Crystal, Symmetry, Case, Functional, Remark, Result
Ge, No. 227, "Ge primary knock-on atom (PKA), PKA coordinated by 4 Ge, 144-atom supercell, 0 K, recoil direction [-1 -0.48 0.9], 16° from the direction to a bonded neighbor, impact parameter 0.7 Å with the Ge atom 2.4 Å ahead, single trajectory, PKA energy 13.1 eV", RPBE on r²SCAN geometries, not checked against measurements, total formation energy of the relaxed residual defects 4.64 eV
pair of neutral Li and Xe atoms in vacuum, -, "lowest potential curve found, separated-atom asymptote set to zero", scalar-relativistic MP2, not checked against measurements, pair potential V(r) at r = 2.6 Å 0.279 eV; pair potential V(r) at r = 2.8 Å 0.186 eV; pair potential V(r) at r = 3 Å 0.133 eV; pair potential V(r) at r = 3.25 Å 0.089 eV; pair potential V(r) at r = 3.5 Å 0.058 eV
P42/nmc tetragonal Hf0.5Zr0.5O2 containing 12.5% indium and 12.5% tantalum on the metal sites, -, "fully relaxed Hf12Zr12In4Ta4O64 supercell, one special quasi-random structure", r²SCAN+rVV10, "not checked against measurements; the tetragonal cell is distorted, and is tetragonal only on average", BH 170 GPa; polycrystalline shear modulus in the Hill approximation 54 GPa
adsorbate-free Ru(0001), -, "surface Ru atom (bonded to 9 Ru, and to C and O of the adsorbate; 0.1 Å above the adsorbate-free surface's top heavy atom) beside intact adsorbed MeCHO, coverage = 0.99/nm2", RPBE ΔSCF on r²SCAN+rVV10 geometries, "at best metastable, as a reacted form is lower", Ru 3d5/2 core-level binding energy relative to EF (calibrated against one experimental peak) 279.80 eV; XPS chemical shift of Ru 3d5/2 from the substrate component -0.20 eV
"In-doped layered hexagonal AlN (16.7% of cation sites, layers held flat)", -, "pinned to the wurtzite polymorph's (0001) surface mesh, biaxial in-plane strain of -2%, cation disorder from a single Al40In8N48 SQS", r²SCAN, not checked against measurements, total energy difference with respect to the wurtzite-phase film 655.2 meV per formula unit
underdense amorphous InGaZnO4 of density 5.24 g/cm³, -, "O atom (bonded to 1 In, 1 Ga and 1 Zn; 3.09 Å from the defect) at an O vacancy holding one H (charge +1; as H on metal; the missing O was bonded to 2 In, 1 Ga and 1 Zn; nearest metals Ga at 1.8 Å, Zn at 2.0 Å, In at 2.5 Å, In at 3.1 Å and In at 3.7 Å)", LAK on r²SCAN geometries, such values missed their lab check; a learned potential made the glass, ¹⁷O C_Q 4.82 MHz
[MoOF4(OH)]²⁻ anion in water, -, "geometry: octahedral, multiplicity: 2", B3LYP-D4/C-PCM with no outer waters, -, O–H bond length for the most positively charged H 0.970 Å; zero point energy EZP 60.2 kJ mol⁻¹; molybdenum coordination number (CN) 6
"In-Ga-Zn oxide (amorphous, 3:2:1 metal atomic ratio)", -, "O atom (bonded to 3 In and 1 Ga at 1.92 to 2.32 Å), undefected host, quenched structure no. 1", LAK on r²SCAN geometries, such values missed their lab check; a learned potential made the glass, ¹⁷O C_Q -1.60 MHz